Computed values

Within GGA-PBEsol, the (010) facet of Al4 As1 P2 Sb1 in Cm, no. 8 (t_film = 8.1 Å) (remark: doubtful: it includes the strain energy of another functional's geometry) is found to have a surface energy σ of 0.73 J m⁻². The (112̄0) facet of zinc silicon nitride in R3m, no. 160 (t_film = 7.6 Å) was studied in MACE-MPA-0 (machine-learned potential), where its surface energy σ equals 0.99 J m⁻². Within MACE-MPA-0 (machine-learned potential), the (112̄0) facet of Au1 Ir1 Sn2 Zr2 in R3m, no. 160 (t_film = 9.0 Å) is found to have a surface energy σ of 1.36 J m⁻². The (110) facet of alpha-tungsten disilicide (t_film = 11.4 Å) was studied in GGA-PBEsol, where its surface energy σ equals 2.55 J m⁻².